Simulation summary

- Sr2TiNbO6 (I4/m), Ca substituting for Sr, 1 in 6: PBEsol density of states within about 0.4 eV of the Fermi level 0.216 states/eV per atom